First-principles data

Ru(EtCp)2 adsorbed on bare α-MoO3(010), coverage 0.77 per nm², intact; r²SCAN+rVV10 (remark: the gap nearly closes, so it's sensitive to the cell and method); nonlocal correlation contribution to the adsorption energy (dispersion) -0.57 eV
SOCl2(ads) on clean W(110), coverage 0.88 per nm², reacted: split into S (on W), O (on W) and 2 × Cl (on W), 1 S-O and 2 S-Cl bonds opened; r²SCAN+rVV10; nonlocal correlation contribution to the adsorption energy (dispersion) -0.63 eV
adsorbed XeF2 on clean NiAl(110), coverage 1.08 per nm², reacted: split into Xe (unbound) and 2 × F (on Al), 2 Xe-F bonds opened; r²SCAN+rVV10; nonlocal correlation contribution to the adsorption energy (dispersion) -0.21 eV
O3 on the bare Ta-terminated θ-TaN(0001) surface, coverage 1.12 per nm², reacted: split into 3 × O (on Ta), 2 O-O bonds opened; r²SCAN+rVV10 (remark: the surface is metastable, as it has a lower form); nonlocal correlation contribution to the adsorption energy (dispersion) -0.30 eV
ClF3 adsorbed on TiN(111), with a full layer of O in the places of the next N, and H on one O in three, coverage 1.08 per nm², reacted: split into Cl (on Ti), 2 × F (on Ti) and HF (with H from the surface, unbound), 3 Cl-F bonds opened; r²SCAN+rVV10 (remark: an idealized termination); nonlocal correlation contribution to the adsorption energy (dispersion) -0.11 eV
HF on the bare (110) surface of rutile TiO2, coverage 0.87 per nm², reacted: split into F (on Ti) and H (on O), 1 F-H bond opened; r²SCAN+rVV10; nonlocal correlation contribution to the adsorption energy (dispersion) -0.12 eV
SOCl2(ads) on clean Ru(0001), coverage 0.99 per nm², reacted: split into SO (on Ru) and 2 × Cl (on Ru), 2 S-Cl bonds opened; r²SCAN+rVV10; nonlocal correlation contribution to the adsorption energy (dispersion) -0.63 eV
CF2 on the bare (110) surface of rutile SnO2, coverage 0.78 per nm², intact; r²SCAN+rVV10 (remark: electrons probably enter the slab's conduction band, so it's sensitive to the cell and method; a lower structure may have been missed; a bond of the surface opens); nonlocal correlation contribution to the adsorption energy (dispersion) -0.21 eV; ΔE_ZPE on adsorption 0.15 eV; highest harmonic vibrational frequency of the adsorbate 1224 1/cm
XeF2(ads) on clean Ti(0001), coverage 0.84 per nm², reacted: split into Xe (unbound) and 2 × F (on Ti), 2 Xe-F bonds opened; r²SCAN+rVV10 (remark: the slab's magnetism is unchecked; the slab's magnetism is probably much exaggerated); nonlocal correlation contribution to the adsorption energy (dispersion) -0.24 eV
CH2 on the fully Si–H terminated Si(111) surface, coverage 0.87 per nm², reacted: CH3 (with H from the surface, on Si); r²SCAN+rVV10; nonlocal correlation contribution to the adsorption energy (dispersion) -0.10 eV